| compound | space group | case | method | remark | result |
|---|---|---|---|---|---|
| (10-14) MgCl2 | - | reaction Mg* + 2 Cl* + H(Me2amd)(g) → Mg vacancy + MgCl(Me2amd)(g) + HCl(g) (Me2amd = N,N'-dimethylacetamidinate) at a top Mg atom (originally bonded to 5 Cl), 1.56 nm² slab cell | rev-vdW-DF2//r2SCAN+rVV10 | r2SCAN+rVV10 missed its lab check on which materials etch | overall reaction energy per atom removed 3.16 eV |
| gaseous (CF3)2CCN | - | - | ωB97M-V//ωB97X-D3(BJ) | not checked against measurements | adiabatic ionization energy 10.94 eV |
| 5-layer stack of BN in Ab Ca Ab Ca Ab stacking | - | stacking listed bottom to top, anions in uppercase | optB86b-vdW | not checked against measurements | mean electrostatic potential at layer 2's atoms minus layer 1's (from the bottom) -112.4 mV; mean electrostatic potential at layer 3's atoms minus layer 2's (from the bottom) 135.2 mV; mean electrostatic potential at layer 4's atoms minus layer 3's (from the bottom) -135.2 mV; mean electrostatic potential at layer 5's atoms minus layer 4's (from the bottom) 112.4 mV |
| In-Ga-Zn oxide (amorphous, 3:1:1 metal atomic ratio) | - | Ga atom (bonded to 4 O; 3.38 Å from the defect) at interstitial H (charge +1; as a hydroxyl; nearest metals In at 2.4 Å, In at 2.8 Å, Zn at 2.8 Å, In at 2.8 Å and In at 2.9 Å) | r²SCAN | not checked against measurements; a learned potential made the glass; without the cell's charged background, about 0.2 eV higher per unit of positive charge; with the core hole its sign may differ | initial-state Ga 1s binding-energy shift (relative to its element's mean in the defect-free film) 0.38 eV; initial-state Ga 1s binding-energy shift (relative to the same atom without the defect) 0.06 eV |
| aqueous conversion of [Ga(C6H5O7)(OH)(H2O)2]⁻ (octahedral, singlet, ligand bound by 1 alcohol O and 2 carboxyl O, protonated at carboxyl O) to [Ga(C6H6O7)(OH)2]⁻ (tetrahedral, singlet, ligand bound by 1 alcohol O and 1 carboxyl O, protonated at carboxyl O ×2) | - | balanced by liquid water; ligand, in any protonation state: citrate | PBE0-D3(BJ)/SMD//B3LYP-D4 with no outer waters | not checked against measurements | standard Gibbs energy change at 25 °C 2.4 kJ/mol |
| Σ5 (310)[001] symmetric tilt coincidence-site-lattice boundary in CsCl-type IrAl with Ru occupying the Ir site | - | Ir-site substitution at the loosest site, GB area per solute 0.85 nm² | r²SCAN | not checked against measurements | segregation energy from a substitutional site in bulk IrAl (negative if bound) 0.44 eV |
| SiH3Cl adsorbed on the clean Ir(111) surface | - | coverage 0.98 per nm², reacted: split into SiCl (on Ir) and 3 × H (on Ir), 3 Si-H bonds opened | rev-vdW-DF2 | the same calculation in r2SCAN+rVV10 missed its lab check | reactive adsorption energy from the gas (negative if exothermic) -3.26 eV |
| W_4/1T-PtSe2 (monolayer) | - | unreacted with the surface | HSE06+D3(BJ)//r2SCAN+rVV10 | the same calculation in r2SCAN+rVV10 missed its lab check; rests on an intact structure that is metastable against reacting with the surface; the flat form isn't level | energy of the heaped or upright form less the flat-lying form -0.48 eV |
| the aqueous cleavage of the B-N bond of B(OH)2-NHBH2 (a cluster model of boron nitride) by HF | - | 3 further explicit waters, etchant at 1 mol/L, associative path | PBE0-D3(BJ)/SMD//B3LYP-D4 | this method missed its lab check; the change with temperature is unreliable | log10 of the Eyring rate per bond in s⁻¹ (80 °C, 1 mol/L of etchant) 1.9 |
| cleavage of fluorine from surface-bound AlH(CH3)2F, with AlH(CH3)2 and F both staying adsorbed, on RuAl(100) terminated by aluminum | - | - | rev-vdW-DF2 | - | Al-F distance in the transition state (breaking bond) 3.39 Å; magnitude of the transition state's imaginary frequency (rigid slab) 67 cm-1; net Bader charge on the adsorbate in the transition state -1.26 e; zero-point correction to the forward barrier -0.01 eV |
| P42/nmc tetragonal ZrO2, Gd on 6.25% of cation sites, compensating O vacancies on 1.56% of O sites | - | polar-phase (111) in-plane lattice, ε∥ = +1%, this phase in its lowest-energy epitaxial orientation, single quasirandom Zr30Gd2O63 supercell | PBEsol | not checked against measurements | mean optical permittivity 5.48 |
| one Pt atom on free-standing monolayer 1H-MoSe2 with one Mo vacancy | - | - | HSE06+rVV10 on r2SCAN+rVV10 geometries | not checked against measurements; leaving the opening costs more | barrier to pass through the sheet from where it lands 0.21 eV |
| the gas-phase dissociative electron attachment e⁻ + InMe(OMe) → InMe + OCH3⁻ | - | - | B2GP-PLYP-D3(BJ)//ωB97X-D3(BJ) | not checked against measurements | thermochemical threshold energy at 0 K 0.35 eV |
| hydrogen interstitial in low-density a-InGaZnO4 with a density of 5.53 g cm⁻³ | - | sample-averaged, EF = CBM, ½H2 reference | HISS | a learned potential made the glass; not checked against measurements | formation energy at the most stable site (charge +1) -0.75 eV; formation energy at the most stable site (charge -1, counting only the hydride at -1) 0.09 eV |
| gas-phase ion-pair formation e⁻ + GaMe(OH2) → Ga(OH2)⁺ + CH3⁻ + e⁻ | - | - | r2SCAN-D4//ωB97X-D3(BJ) | not checked against measurements | thermochemical threshold energy at 0 K 7.89 eV |
| oxygen-vacancy–nitrogen complex near the interface of an amorphous Al2O3 film on amorphous InGaZn4O7 | - | 2.2 Å deep in a-InGaZn4O7, measured from interface 1 | r²SCAN | one site in one model; not checked against measurements | binding energy (positive if bound) relative to a free N atom (charge +1 before and after) 3.68 eV; binding energy (positive if bound) relative to a free N atom (charge 0 before and after) 4.32 eV; binding energy (positive if bound) relative to a free N atom (Fermi level at the CBM of amorphous InGaZn4O7) 4.62 eV |
| amorphous In-Ga-Zn oxide (In:Ga:Zn = 1:1:4) | - | O atom (neighbours Zn at 1.91 Å (which has 4 O), Zn at 1.94 Å (4 O), Zn at 1.95 Å (3 O), Zn at 2.09 Å (4 O); 3.51 Å from the defect) at an O vacancy (charge +1; the missing O was bonded to 4 Zn; nearest metals Zn at 1.9 Å, Zn at 2.1 Å, Zn at 2.3 Å, Zn at 3.1 Å and In at 3.5 Å) | HSE06 on r2SCAN geometries | a learned potential made the glass; this form is never the stable one in HSE06 | net s spin on the atom (in its PAW sphere) 0.004 electrons; net p spin on the atom (in its PAW sphere) 0.036 electrons |
| otherwise Cl-covered Si(001)-2×1 | - | reaction SiCl4(g) → SiCl3* + Cl* (dissociative adsorption) at the two atoms of one dimer (bare Si and bare Si), 2.36 nm² cell | r2SCAN+rVV10 | not checked against measurements | adsorption energy before reaction (negative if bound) -0.49 eV; reaction energy (from the separated reactants to the product) -2.11 eV |
| α-cristobalite SiO2(101) with 4.9 single silanols per nm² | - | O atom (in Cl3HMoO; bonded to H and Mo; accepting an H bond from O, donating an H bond to O) of the adsorbed product of the step O-MoCl4* + H2O → O-MoCl3(OH)* + HCl (earlier: MoCl5 binds at O-H and loses Cl as HCl), coverage 0.61 per nm² | HSE06 ΔSCF on r2SCAN+rVV10 geometries | not checked against measurements; the product may have lower forms | core-level O 1s binding-energy shift (relative to O bonded to 2 H in gaseous H2O) -2.08 eV |
| bilayer of α-In2Se3 (fourfold side down) on α-In2Se3 (fourfold side up) in AcBbA CbBaC stacking | - | stacking listed bottom to top, anions in uppercase | rev-vdW-DF2 with spin-orbit coupling | not checked against measurements | calculated band gap 0.41 eV |
| single O atom inserted into amorphous Ta50N32O18 | - | averaged over structural models, ZPE neglected | r²SCAN | not checked against measurements; the chain of hops may not join up in DFT; exchange with the host's own atoms wasn't searched, and may be easier; for H in metallic glasses such barriers are mostly above the measured ones; a learned potential made the glass | activation energy of permeation (per atom, from triplet O2 gas) -1.86 eV; activation energy of diffusion 2.43 eV |
| Cu | Fm-3m | interstitial F, under 1 bar of F2, if no compound forms | r²SCAN | not checked against measurements | log10 of the solubility in F atoms per host atom (100 °C) -6.8; log10 of the solubility in F atoms per host atom (400 °C) -5.5; log10 of the solubility in F atoms per host atom (800 °C) -4.8 |
| monoclinic HfO2 | - | (F_i + F_i) complex, charge -2, atom: Hf with 7 O at 2.05 to 2.30 Å and 1 F at 2.14 Å, 2.1 Å from the defect | PBEsol ΔSCF on r2SCAN geometries | such values missed their lab check, which had only other elements; the frozen core may make Hf's shifts 10 to 20% too large | core-level Hf 4f binding-energy shift (relative to the perfect crystal) -0.38 eV |
| gas-phase ion-pair formation e⁻ + Ge(allyl)Me3 → GeMe3⁺ + allyl⁻ + e⁻ | - | - | ωB97M-V//ωB97X-D3(BJ) | not checked against measurements | thermochemical threshold energy at 0 K 8.53 eV |